First-principles data

According to PET-OMAD-S (machine-learned potential), AlTlBeSe4 in I-4 (remark: without LO-TO splitting) has a highest Γ-point phonon frequency of 481 cm⁻¹.

At the PBEsol level, V5S4 in I4/m (remark: without LO-TO splitting) shows a highest Γ-point phonon frequency of 430 cm⁻¹.

At the r²SCAN level, CuAuCdGeTe4 in I-4 (on the lattice of CuAuCdSiTe4) (remark: without LO-TO splitting) shows a highest Γ-point phonon frequency of 222 cm⁻¹.

According to r²SCAN, MoNb5 in Cmmm (remark: without LO-TO splitting) has a highest Γ-point phonon frequency of 234 cm⁻¹.

At the r2SCAN+D4 level, InAlO2 in I4mm (+2% strain applied along the [110] axis) (remark: without LO-TO splitting) shows a highest Γ-point phonon frequency of 631 cm⁻¹.

At the r²SCAN level, CdPd7 in Fm-3m (-1.2% strain applied along the [110] axis) (remark: without LO-TO splitting) shows a highest Γ-point phonon frequency of 223 cm⁻¹.

At the GFN1-xTB (tight binding) level, Si in Ia-3 (under 2 GPa pressure) (remark: without LO-TO splitting) shows a highest Γ-point phonon frequency of 415 cm⁻¹. Measurements on Si (diamond, Fd-3m) at ambient pressure find a highest zone-centre phonon of 15.56 THz (Raman spectroscopy).

At the PBEsol level, Cd2In2O5 in R3m (remark: without LO-TO splitting) shows a highest Γ-point phonon frequency of 582 cm⁻¹.

At the HSE06+D3(BJ) level, ZrTiTe4 in P2/m (remark: without LO-TO splitting) shows a highest Γ-point phonon frequency of 285 cm⁻¹.

According to PET-OMAD-S (machine-learned potential), GaIn3P4 in P-4m2 (remark: without LO-TO splitting) has a highest Γ-point phonon frequency of 337 cm⁻¹.

At the MACE-MPA-0 (machine-learned potential) level, Ta2Ca4O9 in P63/m (remark: without LO-TO splitting) shows a highest Γ-point phonon frequency of 789 cm⁻¹.

According to r²SCAN, AlNaAsH in P63mc (under 12 GPa pressure) (remark: without LO-TO splitting) has a highest Γ-point phonon frequency of 1855 cm⁻¹.